First-principles data

| crystal | system | method | remark | distance from Ga to its nearest bonded Cl neighbour [Å] | distance from Ga to its farthest bonded Cl neighbor [Å] | Ga–O(surf) bond length [Å] | vertical offset Δz from the highest non-H atom of the pre-adsorption surface [Å] |
|---|---|---|---|---|---|---|---|
| (101) surface of α-cristobalite SiO2 bearing 2.4 trimethylsiloxy and 2.4 OH groups per square nanometer | Ga atom (bonded to 3 Cl, and to O of the surface) of intact adsorbed GaCl3, coverage 0.61 per nm² | r²SCAN+rVV10 | one of several forms of this termination | 2.13 | 2.15 | 2.01 | -1.7 |